DFT results

subsurface N interstitial in Rh(111), 10.6 N/nm² adlayer (6 per cell), weakest-bound atom placed in its most stable position 2.15 to 4.3 Å beneath the surface, all others adsorbed
functional: r2SCAN+rVV10 on rescaled rev-vdW-DF2 geometries
remark: the same calculation in rev-vdW-DF2 missed its lab check on pure metals; the slab may have a lower magnetic state; reference state: metastable, as a structure with two adatoms bonded lies lower
energy relative to N on the surface: 0.30 eV

Si-terminated C54-TiSi₂(111) with subsurface interstitial N, axes a < b < c, the most weakly bound atom of an adsorbed layer of 4.4 N atoms/nm² (3 per cell), with the others left on the surface, most stable site up to 2.15 Å deep
functional: r2SCAN+rVV10 on rescaled rev-vdW-DF2 geometries
remark: the same calculation in rev-vdW-DF2 missed its lab check on pure metals; the clean surface is partly reconstructed
energy relative to N on the surface: 1.12 eV

subsurface interstitial N under the Pt(111) surface, the most weakly bound atom of an adsorbed layer of 4.2 N atoms/nm² (2 per cell), with the others left on the surface, most stable site 2.15 to 4.3 Å deep
functional: BEEF-vdW on rescaled rev-vdW-DF2 geometries
remark: the same calculation in rev-vdW-DF2 missed its lab check on pure metals; reference state: metastable, as a structure with two adatoms bonded lies lower
energy relative to N on the surface: 1.01 eV

subsurface N interstitial in NiSi(111) (Ni/Si termination), axes b < a < c, the most weakly bound atom of an adsorbed layer of 10.4 N atoms/nm² (8 per cell), with the others left on the surface, most stable site 2.15 to 4.3 Å deep
functional: RPBE on rescaled rev-vdW-DF2 geometries
remark: the same calculation in rev-vdW-DF2 missed its lab check on pure metals
energy relative to N on the surface: 1.58 eV

subsurface N interstitial in Mo(110), 6 N adatoms per cell (10.7 nm⁻²), the most weakly bound one moved to its preferred subsurface site no deeper than 2.15 Å while the rest remain adsorbed
functional: rev-vdW-DF2
remark: this method missed its lab check on pure metals
energy relative to N on the surface: -0.36 eV

subsurface N interstitial in Ir(111), 6 N adatoms per cell (10.3 nm⁻²), the most weakly bound one moved to its preferred subsurface site no deeper than 2.15 Å while the rest remain adsorbed
functional: r2SCAN+rVV10 on rescaled rev-vdW-DF2 geometries
remark: the same calculation in rev-vdW-DF2 missed its lab check on pure metals; reference state: metastable, as a structure with two adatoms bonded lies lower
energy relative to N on the surface: 0.75 eV

subsurface N interstitial in Ru(0001), 5.2 N/nm² adlayer (3 per cell), weakest-bound atom placed in its most stable position 2.15 to 4.3 Å beneath the surface, all others adsorbed
functional: RPBE on rescaled rev-vdW-DF2 geometries
remark: the same calculation in rev-vdW-DF2 missed its lab check on pure metals
energy relative to N on the surface: 2.30 eV

nitrogen interstitial in the subsurface region of θ-CuAl₂(001) (Al-terminated), 7 N adatoms per cell (9.6 nm⁻²), the most weakly bound one moved to its preferred subsurface site no deeper than 2.15 Å while the rest remain adsorbed
functional: RPBE on rescaled rev-vdW-DF2 geometries
remark: the same calculation in rev-vdW-DF2 missed its lab check on pure metals; the layer reconstructs the surface, and other reconstructions may be lower; a whole plane shifted sideways, so it may depend on the slab's size; metastable, as a structure with another adatom moved lies lower; reference state: metastable, as a structure with another adatom moved lies lower
energy relative to N on the surface: -0.56 eV